Calculated properties

PtRu3Ni2Si3 (Amm2) was studied in DFT (PBEsol), where its mean atomic volume equals 12.4 Å³/atom.
Within PBE+D3(BJ), a 2D sheet of Mg$_{4}$H$_{2}$O$_{5}$ (P-3m1, #164) (thickness of 2 layers) is found to have a CBM depth below vacuum of 0.99 eV.
A neutral Zr vacancy in alpha-ZrSi (Pnma) (32-atom cell, Zr-rich) was studied in DFT (r2SCAN), where its formation enthalpy equals 4.07 eV.
A (0001)-oriented surface of rhombohedral bismuth (R-3m, #166) (d$_{slab}$ = 15.5 Å) was studied in PBEsol+SOC, where its density of electronic states g(E) within roughly 0.2 eV on either side of the Fermi level equals 0.223 states/eV per atom.